DFT results

crystal & space group & system & theory & mean atomic volume [Å^3/atom] \\
\hline
Hf6Nb30C36O & P-4m2 & no spin & DFT-r2SCAN & 11 \\
B6P & R-3m & - & r2SCAN+rVV10 & 9 \\